Relaxed structures from a DFT study of the P vacancy at the P core of the Lomer edge dislocation in InP (F-43m)

They can include metastable forms and reference structures, such as a clean host or a free molecule. Learned potentials proposed many of the starting structures, and made any amorphous part.

The defect in the dipole's cell (In280P279, charge -3), relaxed in r2SCAN:
559
Lattice="20.6708 -20.9767 -2.0937 20.6722 20.9767 2.0832 0 0 16.707" pbc="T T T"
In 20.656 -18.745 -0.008
P 22.836 -17.254 -0.009
P 18.668 -17.198 -0.015
In 21.261 -12.764 -0.006
In 25.396 -12.797 -0.007
In 17.201 -12.637 -0.009
In 13.093 -12.526 0.001
P 23.347 -11.253 -0.006
P 27.552 -11.345 -0.007
P 19.279 -11.193 -0.007
P 11.021 -11.107 -0.003
P 15.186 -11.141 0.001
In 8.951 -6.917 -0.002
In 13.093 -6.917 -0.002
In 17.181 -6.841 -0.006
In 21.206 -6.731 -0.005
In 25.371 -6.715 -0.004
In 29.597 -6.639 -0.005
In 33.793 -6.639 -0.008
P 11.022 -5.533 -0.003
P 6.934 -5.43 -0.001
P 15.11 -5.431 -0.004
P 19.118 -5.233 -0.005
P 23.239 -5.214 -0.003
P 27.426 -5.156 0.001
P 35.963 -5.155 -0.007
P 31.694 -5.049 -0.006
In 9.652 -1.218 -0.002
In 12.392 -1.219 -0.003
In 1.562 -0.754 0.001
In 5.722 -0.84 0
In 16.321 -0.84 -0.004
In 20.48 -0.754 -0.003
In 24.699 -0.711 0.004
In 38.684 -0.712 -0.014
In 34.393 -0.605 0.008
In 29.026 -0.5 0.03
P 30.582 1.582 0.202
In 33.184 3.255 1.723
P 20.231 -20.199 2.081
In 23.106 -15.776 2.077
In 18.968 -15.734 2.071
P 25.269 -14.308 2.08
P 21.089 -14.243 2.077
P 17.081 -14.069 2.077
In 27.552 -9.79 2.081
In 11.017 -9.7 2.076
In 15.198 -9.721 2.079
In 19.292 -9.748 2.082
In 23.368 -9.747 2.082
P 8.922 -8.323 2.085
P 13.116 -8.326 2.082
P 17.25 -8.27 2.081
P 21.311 -8.212 2.083
P 25.454 -8.244 2.082
P 29.619 -8.203 2.081
In 11.021 -4.124 2.085
In 7.062 -4.013 2.088
In 14.981 -4.011 2.084
In 18.898 -3.762 2.082
In 23.024 -3.723 2.085
In 27.286 -3.624 2.081
In 36.1 -3.624 2.079
In 31.694 -3.479 2.08
P 9.072 -2.573 2.086
P 12.971 -2.573 2.086
P 5.254 -2.276 2.088
P 16.789 -2.275 2.084
P 20.878 -2.214 2.084
P 25.049 -2.189 2.088
P 38.337 -2.189 2.073
P 29.373 -2.069 2.067
P 34.013 -2.07 2.093
In 8.5 2.015 2.087
In 13.545 2.016 2.085
In 4.195 2.192 2.089
In 17.851 2.193 2.083
In 22.062 2.233 2.086
In 26.214 2.278 2.096
In 37.179 2.278 2.064
P 11.023 3.211 2.086
P 6.451 3.616 2.087
P 15.595 3.616 2.084
P 19.882 3.723 2.086
P 24.051 3.779 2.092
P 27.884 4.14 2.096
P 35.504 4.137 2.065
In 8.945 8.017 2.086
In 13.101 8.017 2.085
In 17.32 8.18 2.084
In 21.455 8.213 2.084
In 25.514 8.341 2.086
In 29.621 8.45 2.079
P 11.023 9.61 2.086
P 15.164 9.631 2.085
P 19.37 9.724 2.083
P 23.436 9.785 2.084
P 27.529 9.837 2.076
In 25.535 14.137 2.084
In 21.51 14.246 2.084
In 17.346 14.261 2.085
P 23.597 15.745 2.083
P 19.477 15.763 2.082
In 30.216 3.283 2.428
P 32.804 1.586 3.953
In 31.477 5.4 3.99
In 13.031 -12.587 4.055
P 15.138 -11.184 4.125
In 34.363 -0.497 4.128
P 33.558 6.924 4.072
In 20.699 -18.751 4.168
P 22.86 -17.25 4.168
P 18.734 -17.189 4.168
In 21.25 -12.766 4.165
In 25.391 -12.797 4.167
In 17.183 -12.642 4.164
P 23.338 -11.255 4.168
P 27.548 -11.346 4.168
P 19.263 -11.199 4.167
P 11.015 -11.101 4.164
In 8.949 -6.92 4.174
In 13.089 -6.918 4.168
In 17.181 -6.838 4.165
In 21.205 -6.731 4.17
In 25.37 -6.716 4.169
In 29.594 -6.639 4.168
In 33.79 -6.639 4.165
P 11.019 -5.534 4.173
P 6.933 -5.433 4.176
P 15.107 -5.433 4.17
P 19.118 -5.231 4.169
P 23.238 -5.214 4.172
P 27.423 -5.155 4.167
P 35.96 -5.156 4.16
P 31.691 -5.048 4.165
In 9.651 -1.222 4.176
In 12.391 -1.221 4.175
In 1.565 -0.758 4.176
In 5.722 -0.842 4.176
In 16.321 -0.84 4.172
In 20.481 -0.755 4.171
In 24.704 -0.711 4.174
In 38.689 -0.711 4.157
In 28.998 -0.599 4.15
P 7.934 0.62 4.176
P 14.109 0.621 4.174
P 3.754 0.743 4.177
P 18.291 0.744 4.173
P 22.489 0.779 4.176
P 26.711 0.849 4.188
P 36.695 0.861 4.162
P 30.593 1.429 4.203
In 11.02 4.809 4.173
In 6.648 5.112 4.174
In 15.387 5.111 4.172
In 19.588 5.198 4.172
In 23.701 5.239 4.172
In 35.636 5.54 4.161
In 27.651 5.566 4.177
P 8.917 6.447 4.174
P 13.121 6.447 4.173
P 17.433 6.669 4.173
P 21.594 6.738 4.173
P 25.552 6.932 4.19
P 29.619 7.097 4.183
In 11.022 11.179 4.173
In 15.162 11.187 4.173
In 19.346 11.23 4.171
In 23.421 11.23 4.174
In 27.517 11.252 4.162
P 17.26 12.733 4.171
P 25.464 12.707 4.168
P 13.095 12.774 4.172
P 21.402 12.765 4.172
In 23.816 17.214 4.171
In 19.691 17.254 4.17
P 21.837 18.763 4.17
In 15.18 -9.747 6.206
P 17.235 -8.286 6.236
In 36.091 -3.609 6.23
In 31.697 -3.476 6.249
P 38.338 -2.187 6.245
P 29.364 -2.084 6.245
P 34.005 -2.037 6.208
In 37.283 2.278 6.247
In 33.447 2.778 6.165
P 35.567 4.088 6.242
P 20.236 -20.199 6.255
In 23.123 -15.775 6.257
In 19.003 -15.727 6.256
P 25.28 -14.305 6.258
P 21.114 -14.234 6.258
P 17.107 -14.076 6.252
In 19.288 -9.751 6.253
In 27.55 -9.79 6.256
In 11.025 -9.705 6.255
In 23.365 -9.747 6.256
P 8.926 -8.329 6.26
P 13.117 -8.326 6.255
P 21.306 -8.214 6.257
P 25.451 -8.244 6.256
P 29.617 -8.203 6.255
In 11.02 -4.13 6.264
In 7.061 -4.017 6.266
In 14.979 -4.016 6.26
In 18.896 -3.764 6.258
In 23.021 -3.723 6.259
In 27.278 -3.637 6.257
P 9.071 -2.578 6.264
P 12.969 -2.577 6.262
P 5.254 -2.279 6.265
P 16.786 -2.277 6.26
P 20.875 -2.215 6.259
P 25.047 -2.191 6.261
In 8.505 2.015 6.263
In 13.537 2.014 6.262
In 4.212 2.191 6.264
In 17.831 2.19 6.261
In 22.015 2.222 6.265
In 26.11 2.277 6.269
In 29.931 2.75 6.33
P 11.022 3.212 6.262
P 6.46 3.618 6.264
P 15.583 3.617 6.261
P 19.853 3.725 6.263
P 23.979 3.785 6.265
P 27.821 4.089 6.25
P 31.68 4.49 6.316
In 8.941 8.017 6.262
In 13.097 8.017 6.261
In 17.315 8.18 6.261
In 21.446 8.214 6.261
In 25.497 8.349 6.282
In 29.599 8.498 6.255
P 11.019 9.61 6.261
P 15.16 9.632 6.261
P 19.362 9.725 6.26
P 23.422 9.792 6.269
P 27.497 9.864 6.261
In 25.532 14.137 6.256
In 21.508 14.246 6.26
In 17.344 14.262 6.258
P 23.595 15.745 6.258
P 19.475 15.764 6.258
In 20.704 -18.753 8.344
P 22.864 -17.25 8.345
P 18.738 -17.191 8.344
In 21.269 -12.758 8.346
In 25.4 -12.794 8.346
In 17.204 -12.645 8.339
In 13.138 -12.44 8.328
P 27.554 -11.341 8.346
P 19.281 -11.196 8.343
P 23.353 -11.247 8.348
P 15.235 -11.087 8.336
In 17.172 -6.856 8.329
In 21.204 -6.73 8.343
In 25.367 -6.72 8.346
In 29.594 -6.64 8.343
In 33.794 -6.638 8.34
P 15.106 -5.438 8.347
P 19.109 -5.242 8.34
P 23.237 -5.213 8.347
P 27.42 -5.16 8.348
P 35.96 -5.146 8.32
P 31.694 -5.05 8.335
In 16.318 -0.843 8.349
In 20.474 -0.761 8.35
In 38.694 -0.717 8.335
In 28.958 -0.649 8.348
In 34.42 -0.637 8.337
P 18.285 0.743 8.349
P 36.695 0.852 8.333
P 32.809 1.383 8.284
In 15.387 5.112 8.35
In 27.701 5.503 8.344
In 35.675 5.504 8.335
P 33.791 7.144 8.324
In 11.021 11.179 8.349
In 15.16 11.188 8.348
In 19.342 11.232 8.348
In 27.503 11.275 8.347
P 17.257 12.734 8.345
P 13.093 12.775 8.347
In 19.691 17.254 8.345
P 21.841 18.757 8.348
P 11.022 -11.095 8.351
In 8.951 -6.928 8.353
In 13.093 -6.929 8.35
P 11.022 -5.543 8.351
P 6.937 -5.438 8.355
In 9.652 -1.222 8.351
In 12.391 -1.222 8.351
In 1.569 -0.759 8.351
In 5.725 -0.843 8.352
In 24.692 -0.721 8.352
P 7.936 0.621 8.351
P 14.107 0.621 8.35
P 3.758 0.744 8.352
P 22.478 0.775 8.353
P 26.693 0.85 8.355
P 30.579 1.362 8.401
In 11.022 4.81 8.351
In 6.655 5.113 8.352
In 19.589 5.2 8.351
In 23.706 5.249 8.352
In 31.685 5.838 8.38
P 8.921 6.449 8.351
P 13.122 6.449 8.35
P 17.433 6.671 8.351
P 21.597 6.742 8.351
P 25.6 6.902 8.359
P 29.581 7.149 8.372
In 23.414 11.234 8.358
P 25.45 12.721 8.351
P 21.397 12.769 8.351
In 23.82 17.205 8.352
P 20.237 -20.2 10.432
In 23.128 -15.776 10.434
In 19.01 -15.728 10.433
P 25.284 -14.305 10.434
P 21.119 -14.234 10.433
P 17.115 -14.076 10.426
In 27.556 -9.786 10.435
In 11.018 -9.707 10.448
In 15.212 -9.704 10.441
In 19.302 -9.743 10.427
In 23.376 -9.742 10.438
P 8.927 -8.326 10.448
P 13.117 -8.33 10.442
P 17.264 -8.257 10.435
P 21.318 -8.207 10.433
P 25.46 -8.236 10.441
P 29.622 -8.198 10.435
In 11.023 -4.13 10.437
In 7.065 -4.016 10.441
In 14.982 -4.018 10.436
In 18.892 -3.774 10.432
In 23.018 -3.727 10.437
In 27.269 -3.649 10.444
In 36.117 -3.648 10.422
In 31.694 -3.503 10.433
P 9.075 -2.577 10.439
P 12.972 -2.578 10.437
P 5.258 -2.278 10.441
P 16.788 -2.279 10.436
P 20.87 -2.222 10.436
P 25.043 -2.194 10.442
P 38.342 -2.192 10.425
P 29.359 -2.105 10.442
P 34.026 -2.105 10.424
In 8.507 2.015 10.439
In 13.538 2.014 10.438
In 4.215 2.19 10.44
In 17.83 2.19 10.438
In 22.012 2.223 10.44
In 26.097 2.264 10.445
In 37.292 2.264 10.422
In 33.471 2.748 10.376
P 11.023 3.213 10.439
P 6.463 3.618 10.44
P 15.583 3.618 10.438
P 19.852 3.725 10.439
P 23.978 3.785 10.44
P 27.812 4.079 10.441
P 35.574 4.077 10.426
P 31.693 4.458 10.435
In 8.946 8.019 10.44
In 13.1 8.019 10.439
In 17.316 8.182 10.439
In 21.448 8.218 10.439
In 25.511 8.332 10.446
P 11.023 9.613 10.439
P 15.161 9.635 10.438
P 19.364 9.728 10.437
P 23.435 9.782 10.442
In 21.51 14.248 10.44
In 17.343 14.266 10.429
P 23.605 15.735 10.444
P 19.477 15.765 10.435
In 29.914 2.749 10.485
In 29.577 8.537 10.459
P 27.48 9.89 10.45
In 25.543 14.122 10.456
In 20.701 -18.753 12.52
P 22.864 -17.251 12.522
P 18.736 -17.191 12.52
In 21.27 -12.762 12.523
In 25.403 -12.795 12.523
In 17.217 -12.63 12.502
In 13.114 -12.485 12.534
P 27.557 -11.342 12.523
P 19.292 -11.186 12.516
P 23.354 -11.25 12.524
P 11.028 -11.104 12.539
P 15.216 -11.116 12.526
In 8.955 -6.918 12.534
In 13.094 -6.92 12.528
In 17.184 -6.841 12.529
In 21.208 -6.731 12.525
In 25.375 -6.711 12.534
In 29.595 -6.638 12.527
In 33.794 -6.64 12.524
P 11.025 -5.533 12.529
P 6.937 -5.432 12.532
P 15.111 -5.434 12.526
P 19.12 -5.232 12.528
P 23.24 -5.212 12.528
P 35.966 -5.16 12.518
P 27.428 -5.146 12.547
P 31.693 -5.05 12.531
In 9.654 -1.222 12.527
In 12.393 -1.223 12.525
In 1.57 -0.758 12.529
In 5.726 -0.842 12.528
In 16.32 -0.843 12.525
In 20.474 -0.762 12.525
In 24.693 -0.719 12.532
In 38.695 -0.719 12.516
In 28.967 -0.637 12.529
In 34.429 -0.649 12.518
P 7.938 0.621 12.527
P 14.109 0.62 12.526
P 3.759 0.744 12.528
P 18.287 0.743 12.525
P 22.478 0.776 12.527
P 26.693 0.852 12.534
P 36.695 0.85 12.512
P 32.805 1.36 12.46
In 11.024 4.81 12.528
In 6.658 5.112 12.528
In 15.39 5.112 12.527
In 19.593 5.201 12.528
In 23.713 5.25 12.529
In 27.711 5.505 12.533
In 35.686 5.501 12.522
In 31.701 5.836 12.491
P 8.924 6.449 12.528
P 13.125 6.449 12.527
P 17.437 6.671 12.527
P 21.602 6.742 12.527
P 25.607 6.901 12.532
P 29.596 7.144 12.546
P 33.805 7.147 12.498
In 11.025 11.182 12.528
In 15.165 11.19 12.527
In 19.348 11.232 12.526
In 23.427 11.228 12.531
P 17.262 12.738 12.521
P 25.48 12.692 12.549
P 13.098 12.778 12.526
P 21.408 12.764 12.527
In 23.821 17.212 12.525
In 19.696 17.253 12.524
P 21.842 18.761 12.523
P 30.575 1.384 12.578
In 27.535 11.231 12.58
In 33.455 2.748 14.529
P 20.226 -20.197 14.609
In 23.129 -15.778 14.612
In 19.017 -15.737 14.612
P 25.285 -14.307 14.611
P 21.123 -14.238 14.611
P 17.162 -14.046 14.595
In 27.555 -9.79 14.613
In 11.027 -9.7 14.626
In 15.198 -9.725 14.623
In 19.295 -9.748 14.611
In 23.37 -9.747 14.614
P 8.927 -8.325 14.62
P 13.121 -8.323 14.617
P 17.251 -8.271 14.617
P 21.313 -8.212 14.613
P 25.456 -8.243 14.616
P 29.621 -8.202 14.614
In 11.023 -4.124 14.617
In 7.064 -4.011 14.618
In 14.982 -4.013 14.614
In 18.9 -3.763 14.615
In 23.026 -3.723 14.617
In 27.295 -3.61 14.637
In 36.11 -3.638 14.609
In 31.691 -3.477 14.618
P 9.074 -2.573 14.617
P 12.973 -2.573 14.616
P 5.255 -2.274 14.618
P 16.79 -2.276 14.615
P 20.879 -2.214 14.616
P 25.049 -2.187 14.623
P 38.34 -2.191 14.606
P 34.022 -2.086 14.62
In 8.508 2.014 14.616
In 13.54 2.014 14.615
In 4.214 2.19 14.617
In 17.834 2.191 14.614
In 22.017 2.224 14.616
In 26.105 2.279 14.62
In 37.279 2.276 14.599
P 11.025 3.212 14.616
P 6.463 3.618 14.617
P 15.586 3.617 14.614
P 19.856 3.726 14.616
P 23.982 3.787 14.616
P 27.82 4.089 14.625
P 35.565 4.086 14.616
P 31.705 4.487 14.555
In 8.949 8.018 14.617
In 13.105 8.018 14.616
In 17.326 8.181 14.617
In 21.465 8.212 14.619
In 25.531 8.337 14.62
P 11.027 9.612 14.616
P 15.169 9.633 14.615
P 19.377 9.724 14.615
P 23.452 9.78 14.617
In 25.534 14.14 14.62
In 21.511 14.247 14.614
In 17.349 14.258 14.613
P 23.598 15.747 14.616
P 19.478 15.764 14.613
P 29.381 -2.038 14.658
In 29.937 2.775 14.698
In 29.684 8.388 14.732
P 27.578 9.793 14.661
P 32.789 1.416 16.647
P 7.934 0.622 16.705
P 14.11 0.622 16.703
P 3.753 0.745 16.706
P 18.29 0.744 16.701
P 22.486 0.78 16.704
P 36.676 0.848 16.68
P 26.695 0.861 16.705
In 11.027 4.809 16.705
In 6.659 5.111 16.706
In 15.398 5.112 16.704
In 19.61 5.2 16.707
In 23.748 5.242 16.714
In 27.748 5.541 16.707
In 35.738 5.561 16.691
P 8.925 6.447 16.705
P 13.13 6.447 16.704
P 17.448 6.668 16.704
P 21.627 6.734 16.706
P 25.633 6.909 16.707
P 33.767 7.09 16.691
In 11.024 11.179 16.705
In 15.165 11.187 16.704
In 19.348 11.23 16.703
In 23.423 11.23 16.703
In 27.517 11.256 16.707
P 17.263 12.734 16.703
P 25.466 12.708 16.704
P 13.098 12.774 16.705
P 21.405 12.765 16.702
In 23.818 17.215 16.704
In 19.694 17.254 16.701
P 21.839 18.764 16.702
P 29.83 6.921 16.8
In 31.91 5.394 16.883
